Calculated properties

At the HSE06 level, CdGeCl₆ (#148) shows a density of 3.479 g/cm³, a mean distance to the nearest neighbour of 2.351 Å, a lattice constant a of 6.239 Å, a lattice constant c of 16.90 Å and a mean distance from the Ge site to its 6 nearest neighbours of 2.305 Å.
According to HSE06, La2ScAlO6 (C2/m) has a density of 6.171 g/cm³, a mean distance to the nearest neighbour of 2.024 Å, a lattice constant a of 9.558 Å, a lattice constant b of 5.513 Å, a lattice constant c of 5.561 Å and a β of the conventional cell of 125.1 °.